First-principles data

[HSE06 (partly with r2SCAN force constants) + T-matrix and Boltzmann transport] 4H-SiC, point defect Ca_Si, polytype 4H, cubic (k) Si site, charge state -2, direction-averaged, carrier scattering of phonons omitted (remark: the same calculation in r2SCAN missed its lab check on dopants that give free carriers; the defect's scattering is probably a little low; from a small supercell, whose images affect the defect strongly): κ_ph (T = 300 K, n_def = 1 × 10¹⁷ cm⁻³) = 468 W/m-K, phononic thermal conductivity at 300 K with 1 × 10¹⁸ defects per cubic centimeter = 442 W/m-K, phonon contribution to the thermal conductivity at 300 K with 1 × 10¹⁹ defects per cm³ = 348 W/m-K, lattice thermal conductivity (LTC) with 1 × 10^20 defects/cm^3 at T = 300 K = 192 W/m-K